DFT results

Formula, System, Theory, Remark, Result
"the aqueous cleavage of the Si-Si bond of SiHF-Si on an edge of a ten-atom cage cut from silicon and capped with H, as on a (100) face (a cluster model of silicon) by NH2O⁻", "3 further explicit waters, etchant at 1 mol/L, associative path", ωB97M-V/C-PCM//B3LYP-D4, this method missed its lab check, "ΔG_TS4 relative to the sum of the isolated reactants (H transfer, T = 25 °C) -22.9 kJ mol⁻¹; product-complex free energy at 25 °C, referenced to the free reactants -131.0 kJ mol⁻¹"
the aqueous cleavage of the Si-Si bond of Si(OH)3-SiF3 (a cluster model of silicon) by OH⁻, "3 further explicit waters, etchant at 1 mol/L, associative path", ωB97M-V/SMD//B3LYP-D4, this method missed its lab check, "Gibbs energy of the fourth transition state relative to the separated reactants (Si-O forms and 2 H transfers, 25 °C) -8.3 kJ/mol; product-complex free energy at 25 °C, referenced to the free reactants -127.2 kJ mol⁻¹"
SiON wet-etch step in which H2PO4⁻ cleaves the Si-O bond of the model cluster Si(NH2)3-OSiH3 in water, "3 further explicit waters, etchant at 1 mol/L, associative path", ωB97M-V/C-PCM//B3LYP-D4, this method missed its lab check, "Gibbs energy of the Si–O bond-forming transition state TS4 referenced to infinitely separated reactants at 25 °C 68.8 kJ mol⁻¹; Gibbs free energy change from the separated reactants to the fourth intermediate (an adduct) at 25 °C -49.8 kJ mol⁻¹; TS5 Gibbs free energy w.r.t. reactants at infinite separation (H transfer, 25 °C) 1.4 kJ mol⁻¹; Gibbs energy change from the separated reactants to the fifth intermediate (adduct) at 25 °C -20.3 kJ mol⁻¹; Gibbs energy of the sixth transition state relative to the separated reactants (Si-O breaks and H transfer, 25 °C) 45.0 kJ/mol; product-complex free energy at 25 °C, referenced to the free reactants -23.2 kJ mol⁻¹"
reaction in water of the HF2⁻ anion with the silicon nitride model compound SiF3-NHSiF3 to break the Si–N bond, "3 further explicit waters, etchant at 1 mol/L, associative path", PBE0-D3(BJ)/SMD//B3LYP-D4, this method missed its lab check, "free energy of TS4 (2 hydrogen transfers) relative to the isolated reactants at 25 °C -8.8 kJ mol⁻¹; TS5 Gibbs free energy w.r.t. reactants at infinite separation (H transfer, 25 °C) -34.8 kJ mol⁻¹; Gibbs energy change from the separated reactants to the fifth intermediate (adduct) at 25 °C -39.4 kJ mol⁻¹; G(TS6, Si-N breaking) − G(separated reactants) at 25 °C -31.7 kJ mol⁻¹; product-complex free energy at 25 °C, referenced to the free reactants -75.7 kJ mol⁻¹"
NH4⁺-assisted cleavage by F⁻ of the Si–O bond in a Si(OH)F2-OSi(OH)3 cluster representing SiO2 in water, "3 further explicit waters, etchant at 1 mol/L, its parts already together, associative path", LC-ωPBE-D3(BJ)/SMD//B3LYP-D4, "this method missed its lab check; in ωB97M-V/SMD it lies below a neighboring minimum, so is no barrier from that side", free energy of the Si–O bond-breaking transition state TS4 relative to the isolated reactants at 25 °C 34.0 kJ mol⁻¹